Computed values

With r2SCAN+rVV10, we obtain for Ca3Se2S [P-3m1, trigonal] a basal-plane hole effective mass of 0.67 m_e and a m_h* (∥ c) of 0.99 m_e.

With r2SCAN+rVV10, we obtain for SrPb3Se4 [I4/mmm] a basal-plane hole effective mass of 0.16 m_e and a m_h* (∥ c) of 0.19 m_e.

With r²SCAN, we obtain for Sr2PbSnO6 [P2_1/c, monoclinic] a m* of holes at 12° from the a-axis of 2.3 m_e, a hole eff. mass (b direction) of 2.6 m_e and a hole mass 12° off the ab-plane normal of 3.0 m_e.

Calculations on AgScP2S6 [P-31c, trigonal] with r2SCAN+rVV10 yield a basal-plane hole effective mass of 3.2 m_e and a m_h* (∥ c) of 3.7 m_e.